Computed values

Compound & Symmetry & Case & Method & Result \\
\hline
Sr₆Ag₃AlSn₂ & C2, monoclinic & - & MACE-MPA-0 (machine-learned potential) & ΔE_f -0.39 eV atom⁻¹ \\
AlGeSi₆ & R3, rhombohedral & on the lattice of SnGeSi6 & optB88-vdW & theoretical E_g 0.00 eV \\